DFT results

[SevenNet-0 (machine-learned potential)] O3 Pt2 S5 Ti2 [No. 8]: formation energy = -1.03 eV/atom
[SOGGA11] Co4 Nb3 P4 Ta1 [No. 6]: formation energy = -0.89 eV/atom
[PBEsol] Ag1 Au3 In8 [No. 89]: formation energy = -0.15 eV/atom
[r2SCAN] Ir1 O8 Ru3 [No. 148]: formation energy = -1.10 eV/atom
[MACE-MPA-0 (machine-learned potential)] Bi1 O6 Pb2 Sc1 [No. 14]: formation energy = -1.77 eV/atom
[r2SCAN+SOC] Ta3Mo [Pmma] (remark: doubtful: it includes the strain energy of another functional's geometry): formation energy = -0.11 eV/atom
[r2SCAN+D3(BJ)] Sn2BiSbSe6 [R3]: formation energy = -0.32 eV/atom
[HSE06] In3S4 [Fd-3m]: formation energy = -0.57 eV/atom
[optB88-vdW] Ca4 Ge1 Se4 Te1 [No. 87] (remark: doubtful: it includes the strain energy of another functional's geometry): formation energy = -1.79 eV/atom
[r2SCAN] Mn12Si3Ge [Pm-3m] (remark: doubtful: the cells may be in different spin or electronic states, so their differences needn't come from the stated change): formation energy = -0.16 eV/atom
[WC] As1 Sc4 Se2 Te2 [No. 12] (remark: doubtful: it includes the strain energy of another functional's geometry): formation energy = -1.40 eV/atom
[r2SCAN] Ag1 B1 C4 N3 P1 [No. 160]: formation energy = 0.39 eV/atom
[SCAN+rVV10] Mg3 Rh1 Zn8 [No. 160] (remark: doubtful: it includes the strain energy of another functional's geometry): formation energy = -0.25 eV/atom
[LDA] O12 Te3 W1 [No. 148] (remark: doubtful: it includes the strain energy of another functional's geometry): formation energy = -1.57 eV/atom
[PET-MAD-S 1.6+D3(BJ) (machine-learned potential)] Al2 As3 Ga4 P3 [No. 115]: formation energy = -0.53 eV/atom
[PBEsol+D3] ZnCd4S5 [I-4] (remark: doubtful: it includes the strain energy of another functional's geometry): formation energy = -0.71 eV/atom
[PET-OMAD-S (machine-learned potential)] Rh2 Sn2 Sr1 [No. 129]: formation energy = -0.64 eV/atom
[r2SCAN] Ba3 Ga4 Si2 [No. 12]: formation energy = -0.58 eV/atom
[PBEsol] Hg1 Te3 Zn2 [No. 156]: formation energy = -0.31 eV/atom
[PBEsol] copper(II) tetracyanoborate, two-dimensional structure: formation energy = 0.41 eV/atom
[PBEsol] Ga2 Pt7 Sn1 [No. 139]: formation energy = -0.42 eV/atom
[PET-OMat-S (machine-learned potential)] Cd3 Mg2 S4 Te1 [No. 160]: formation energy = -0.82 eV/atom
[PET-OMat-S (machine-learned potential)] LaZnGa3 [P21/m]: formation energy = -0.44 eV/atom
[MACE-MPA-0 (machine-learned potential)] Ca1 Cu1 Mg1 [No. 57]: formation energy = -0.13 eV/atom